Simulation summary

Formula, Case, Method, Remark, Minimum pseudocubic lattice parameter [Å], Intermediate pseudocubic lattice constant [Å], Pseudocubic long-axis length [Å]
monoclinic (P21/c) HfO2 with Ti on 6.25% of the cation sites, "clamped to the polar phase's (001) plane at -3% biaxial strain, in its own lowest orientation, one quasi-random Hf30Ti2O64 cell", PBEsol, not checked against measurements, 4.849, 5.062, 5.377
tetragonal HfO2 (P42/nmc) whose cation sites are 6.25% La and 3.12% Si and whose O sites are 1.56% vacant for charge compensation, "relaxed lattice parameters and positions (zero stress), one Hf29La2SiO63 SQS, no configurational averaging", LDA, "not checked against measurements; the tetragonal cell is distorted, and is tetragonal only on average", 5.050, 5.071, 5.093
P42/nmc tetragonal ZrO2 containing 6.25% silicon on the metal sites, "polar-phase (001) in-plane lattice, ε∥ = -1%, this phase in its lowest-energy epitaxial orientation, single quasirandom Zr30Si2O64 supercell", PBEsol, "not checked against measurements; the tetragonal cell is distorted, and is tetragonal only on average", 4.988, 5.073, 5.237
"titanium-doped Hf0.5Zr0.5O2, monoclinic P21/c polymorph, 6.25% cation-site doping", "polar-phase (001) in-plane lattice, ε∥ = +1%, this phase in its lowest-energy epitaxial orientation, single quasirandom Hf15Zr15Ti2O64 supercell", r²SCAN, not checked against measurements, 5.081, 5.237, 5.318
tetragonal (P42/nmc) Hf0.5Zr0.5O2 with Ge on 6.25% of the cation sites, "clamped to the polar phase's (001) plane at -1% biaxial strain, in its own lowest orientation, one quasi-random Hf15Zr15Ge2O64 cell", PBEsol, not checked against measurements, 4.964, 5.073, 5.214
"ZrO2:Gd,Sc (P21/c monoclinic), Gd on 6.25% and Sc on 6.25% of cation sites, compensating vacancies on 3.12% of O sites", "relaxed lattice parameters and positions (zero stress), one Zr28Gd2Sc2O62 SQS, no configurational averaging", PBEsol, not checked against measurements, 5.168, 5.203, 5.312
"scandium-doped Hf0.5Zr0.5O2, monoclinic P21/c polymorph, 6.25% cation-site substitution, 1.56% of O sites vacant as compensation", "polar-phase (111) in-plane lattice, ε∥ = +2%, this phase in its lowest-energy epitaxial orientation, single quasirandom Hf15Zr15Sc2O63 supercell", PBEsol, not checked against measurements, 4.947, 5.111, 5.308
"beryllium-doped Hf0.5Zr0.5O2, monoclinic P21/c polymorph, 6.25% cation-site substitution, 3.12% of O sites vacant as compensation", "relaxed lattice parameters and positions (zero stress), one Hf15Zr15Be2O62 SQS, no configurational averaging", r²SCAN+rVV10, not checked against measurements, 5.130, 5.159, 5.312
polar orthorhombic (Pca21) HfO2, "coherent with the (011) plane of the polar phase at -2% biaxial strain, in its own most stable orientation", PBEsol, not checked against measurements, 5.023, 5.032, 5.124
Sm-doped tetragonal (P42/nmc) Hf0.5Zr0.5O2 with Sm on 18.8% of cation sites and compensating vacancies on 4.69% of O sites, "relaxed lattice parameters and positions (zero stress), one Hf13Zr13Sm6O61 SQS, no configurational averaging", LDA, "not checked against measurements; the tetragonal cell is distorted, and is tetragonal only on average; nearer to cubic than to tetragonal", 5.103, 5.106, 5.107
"Ga-Ta co-doped m-HfO2 (P21/c), 12.5 cat% Ga and 12.5 cat% Ta", "relaxed lattice parameters and positions (zero stress), one Hf24Ga4Ta4O64 SQS, no configurational averaging", r²SCAN+rVV10, not checked against measurements, 5.054, 5.090, 5.278
orthorhombic Pbca (antipolar) HfO2 doped with Si at a 6.25% cation-site fraction and made O-deficient by uncompensated vacancies on 1.56% of O sites, "relaxed lattice parameters and positions (zero stress), one Hf30Si2O63 SQS, no configurational averaging", r²SCAN, not checked against measurements, 4.996, 5.068, 5.211
tetragonal (P42/nmc) HfO2 with Lu on 12.5% of the cation sites and Ta on 12.5% of the cation sites, "stress-free, one quasi-random Hf24Lu4Ta4O64 cell", LDA, not checked against measurements, 5.024, 5.037, 5.093
"calcium-doped Hf0.5Zr0.5O2, monoclinic P21/c polymorph, 6.25% cation-site substitution, 3.12% of O sites vacant as compensation", "polar-phase (001) in-plane lattice, ε∥ = -2%, this phase in its lowest-energy epitaxial orientation, single quasirandom Hf15Zr15Ca2O62 supercell", r²SCAN, not checked against measurements, 4.955, 5.167, 5.397
Hf0.5Zr0.5O2 with the antipolar Pbca structure, "polar-phase (001) in-plane lattice, ε∥ = -3%, this phase in its lowest-energy epitaxial orientation, single quasirandom Hf16Zr16O64 supercell", r²SCAN, not checked against measurements, 4.899, 5.109, 5.292
"indium-doped Hf0.5Zr0.5O2, monoclinic P21/c polymorph, 18.8% cation-site substitution, 4.69% of O sites vacant as compensation", "relaxed lattice parameters and positions (zero stress), one Hf13Zr13In6O61 SQS, no configurational averaging", PBEsol, not checked against measurements, 5.163, 5.179, 5.309
"Hf0.5Zr0.5O2:Gd,Ce (antipolar Pbca, Gd = 12.5% of cations, Ce = 6.25% of cations, compensating V_O = 3.12% of O sites)", "relaxed lattice parameters and positions (zero stress), one Hf13Zr13Gd4Ce2O62 SQS, no configurational averaging", r²SCAN+rVV10, not checked against measurements; the antipolar phase is strongly distorted, 5.123, 5.145, 5.245
tetragonal (P42/nmc) ZrO2 with N on 3.12% of the anion sites and H on 3.12% of the anion sites, "no applied stress or strain, modeled with a Zr32O60N2H2 cell", LDA, not checked against measurements, 5.028, 5.034, 5.094
"HfO2, tetragonal, S.G. P42/nmc, cation sites 3.12% La and 3.12% Ta", "relaxed lattice parameters and positions (zero stress), one Hf30LaTaO64 SQS, no configurational averaging", r²SCAN+rVV10, "not checked against measurements; the tetragonal cell is distorted, and is tetragonal only on average", 5.078, 5.080, 5.190
"erbium-doped HfO2, monoclinic P21/c polymorph, 6.25% cation-site substitution, 1.56% of O sites vacant as compensation", "polar-phase (111) in-plane lattice, ε∥ = +2%, this phase in its lowest-energy epitaxial orientation, single quasirandom Hf30Er2O63 supercell", r²SCAN, not checked against measurements, 4.977, 5.138, 5.315
Ca-doped antipolar orthorhombic Pbca ZrO2 with 3.12% Ca on the cation sites and 1.56% charge-compensating O vacancies on the O sites, "polar-phase (111) in-plane lattice, ε∥ = -2%, this phase in its lowest-energy epitaxial orientation, single quasirandom Zr31CaO63 supercell", r²SCAN+rVV10, not checked against measurements, 5.010, 5.072, 5.229
tetragonal (P42/nmc) ZrO2 with N on 1.56% of the anion sites and F on 1.56% of the anion sites, "stress-free, Zr32O62NF cell", HSE06, not checked against measurements, 5.080, 5.080, 5.206
Ba-doped antipolar orthorhombic Pbca HfO2 with 3.12% Ba on the cation sites and 1.56% charge-compensating O vacancies on the O sites, "polar-phase (111) in-plane lattice, ε∥ = +3%, this phase in its lowest-energy epitaxial orientation, single quasirandom Hf31BaO63 supercell", r²SCAN+rVV10, not checked against measurements, 5.085, 5.134, 5.310
non-polar orthorhombic (Pbcn) HfO2 with Sc on 6.25% of the cation sites and compensating vacancies on 1.56% of the O sites, "clamped to the polar phase's (001) plane at -3% biaxial strain, in its own lowest orientation, one quasi-random Hf30Sc2O63 cell", r²SCAN, not checked against measurements, 4.879, 5.083, 5.808
"non-polar orthorhombic (Pbcn) HfO2 with Ce on 6.25% of the cation sites, with the dopants filling adjacent cation planes in turn, normal to the polar phase's c axis", "no applied stress or strain, modeled with a Hf30Ce2O64 cell", r²SCAN, -, 4.944, 5.240, 5.737
tetragonal (P42/nmc) Hf0.5Zr0.5O2 with Y on 3.12% of the cation sites and H on 1.56% of the anion sites, "stress-free, one quasi-random Zr16Hf15YO63H cell", PBEsol, not checked against measurements, 5.063, 5.065, 5.173
"Ca-doped monoclinic ZrO2 (P21/c) with 3.12% of cation sites doped, charge-compensating O vacancies on 1.56% of O sites and uncompensated O vacancies on a further 3.12%", "relaxed lattice parameters and positions (zero stress), one Zr31CaO61 SQS, no configurational averaging", PBEsol, not checked against measurements; only r2SCAN+rVV10 found the lowest electronic state, 5.132, 5.207, 5.293
ZrO2 in the antipolar Pbca structure with a cation-site Ce doping level of 6.25%, "polar-phase (111) in-plane lattice, ε∥ = +2%, this phase in its lowest-energy epitaxial orientation, single quasirandom Zr30Ce2O64 supercell", r²SCAN, not checked against measurements, 5.129, 5.159, 5.331
antipolar orthorhombic (Pbca) ZrO2 with Ca on 3.12% of the cation sites and compensating vacancies on 1.56% of the O sites, "stress-free, one quasi-random Zr31CaO63 cell", r²SCAN+rVV10, not checked against measurements, 5.036, 5.105, 5.265
ZrO2 in the antipolar Pbca structure with a cation-site Ti doping level of 6.25%, "polar-phase (111) in-plane lattice, ε∥ = -1%, this phase in its lowest-energy epitaxial orientation, single quasirandom Zr30Ti2O64 supercell", PBEsol, not checked against measurements, 4.990, 5.041, 5.219
tetragonal (P42/nmc) Hf0.5Zr0.5O2 with Sb on 12.5% of the cation sites and compensating vacancies on 3.12% of the O sites, "stress-free, one quasi-random Hf14Zr14Sb4O62 cell", PBEsol, "not checked against measurements; the tetragonal cell is distorted, and is tetragonal only on average", 5.077, 5.109, 5.219
polar orthorhombic (Pca21) Hf0.5Zr0.5O2 with Ga on 6.25% of the cation sites and compensating vacancies on 1.56% of the O sites, "clamped to the polar phase's (111) plane at +2% biaxial strain, in its own lowest orientation, one quasi-random Hf15Zr15Ga2O63 cell", LDA, not checked against measurements, 5.016, 5.037, 5.234